[HSE06] CrMoCN [P-3m1]: calculated Eg = 0.00 eV
[WC] MoPtSi [Pnma]: DOS near EF (about ±0.4 eV) = 0.659 states/eV per atom
[GGA-PBEsol] ZrNbGa [P4/nmm]: DOS near EF (about ±0.4 eV) = 0.807 states/eV per atom
[PBEsol+D3] Rb2CuAuC4 [P4/mmm], 2 + 2 superlattice: average volume per atom = 24.5 A^3/atom
[GGA-PBEsol] InSeS [C2/m]: E_form = -0.46 eV/atom
[LDA] Hf2Ti2Te3Se3 [Pm], 1 + 1 superlattice: DOS near EF (about ±0.4 eV) = 0.653 states/eV per atom
[rev-vdW-DF2] HfTiBr6 [P-31m]: DOS near EF (about ±0.4 eV) = 0.513 states/eV per atom
[r²SCAN] CsCu2Cl2I [P21/m]: average volume per atom = 29.0 A^3/atom
[r²SCAN] TlRbLi2TeSe [Pm], 2 + 2 superlattice (remark: doubtful): direction-averaged hole mass mh (harmonic mean) = 0.573 m_e
[HSE06+D3] BSe, ultrathin sheet, two layers, turned 180°, Se over Se: lattice parameter along the a axis = 3.218 Å, average nearest-neighbor distance = 1.894 Å, height difference Δz between the highest and lowest atoms = 11.28 Å, interlayer separation d (center to center) = 7.712 Å
[r²SCAN] PbGe5 [P21/m]: E_form = 0.12 eV/atom
[GGA-PBEsol] Ru6Co4CuNi [P3m1], 2 + 2 superlattice: DOS near EF (about ±0.4 eV) = 0.953 states/eV per atom, DOS spin polarization near EF = -25.38 %, highest spin moment of any atom = 1.757 μ_B
[MGGAC] RbGdSeS [P2/m]: highest spin moment of any atom = 6.813 μ_B
[GGA-PBEsol] YSe2 [Immm] (remark: doubtful): power reflection coefficient at 589 nm = 23.53 %, RI at 589 nm = 2.733, extinction coefficient κ (λ = 589 nm) = 0.602
[r²SCAN] NbAu3Zn2 [P4/mmm]: average volume per atom = 16.3 A^3/atom
[BLYP] Hf2C [P-3m1]: DOS near EF (about ±0.4 eV) = 0.779 states/eV per atom
[LDA (VWN)] Pd5Pt5Ru2 [Pmmm], 1 + 1 superlattice: calculated Eg = 0.00 eV
[rev-vdW-DF2] Zr2TaAu [P4/mmm]: average volume per atom = 19.8 A^3/atom
[DD-RSH-CAM] SrPbH2O2ClBr [P3m1], 1 + 1 superlattice: strong optical absorption onset E_onset at 10 μm⁻¹ = 6.505 eV, power reflection coefficient at 589 nm = 8.030 %, RI at 589 nm = 1.791, extinction coefficient κ (λ = 589 nm) = 0.000, RI at 193 nm = 2.548, extinction coefficient κ (λ = 193 nm) = 0.049
[r²SCAN] Ni3Cd [P63/mmc]: D_calc = 9.481 g cm⁻³, average nearest-neighbor distance = 2.501 Å, lattice parameter along the a axis = 5.276 Å, unit-cell parameter c = 4.192 Å, average bond length from Ni to its 12 closest atoms = 2.605 Å
[LDA] VRuNiPt [Pmmm]: DOS near EF (about ±0.4 eV) = 0.995 states/eV per atom
[SCAN] KAu2As [I-42d] (remark: doubtful: it includes the strain energy of another functional's geometry): E_form = -0.40 eV/atom
[r²SCAN] hexagonal close-packed Ni: magnetic moment = 0.67 μB per atom; vs experimental value: Ni (Fm-3m): saturation moment per atom 0.62 μB (0 K)
[MACE-MPA-0 (machine-learned potential)] Nb5V5Cr2 [Pmma], 2 + 2 superlattice: G_Hill = 47.99 GPa, VRH Young's modulus = 132.7 GPa, Poisson's ratio (Hill) = 0.383, polycrystalline P-wave velocity = 5.806 km/s, isotropic aggregate VS = 2.530 km/s, θD from elastic constants = 343.4 K
[r²SCAN] K2Au4AsP [I-4], 1 + 1 superlattice: average electron effective mass = 0.32 m_e
[r²SCAN-L] HfTiNi3CuGa2 [P3m1], 2 + 2 superlattice: calculated Eg = 0.00 eV
[PBEsol+DMFT] FeCoPt6 [Fm-3m], 1 + 1 superlattice: highest long-lived on-site d-electron moment in the paramagnetic (PM) phase = 2.913 μ_B, maximum equal-time d-shell moment = 3.067 μ_B
[PET-MAD-S 1.6 (machine-learned potential)] HfV2As [Cmcm]: G_Hill = 62.93 GPa, VRH Young's modulus = 165.7 GPa, highest zone-center phonon frequency of the computed cell = 333.6 cm^-1, Poisson's ratio (Hill) = 0.317, polycrystalline P-wave velocity = 5.006 km/s, isotropic aggregate VS = 2.594 km/s
[PET-OMat-S (machine-learned potential)] Fe2CoGa4 [I4/mmm]: E_form = -0.13 eV/atom
[HSE06] FeRuAl2 [P4/mmm]: calculated Eg = 0.00 eV
[HSE06] K2CAs2 [C2/m] (remark: doubtful): average electron effective mass = 1.10 m_e
[HSE06] ZnIn2GeAs2P2 [P-421m], 2 + 2 superlattice: D_calc = 4.985 g cm⁻³, average nearest-neighbor distance = 2.445 Å, lattice parameter along the a axis = 5.787 Å, unit-cell parameter c = 11.53 Å, average bond length from As to its 4 closest atoms = 2.536 Å, average bond length from P to its 4 closest atoms = 2.475 Å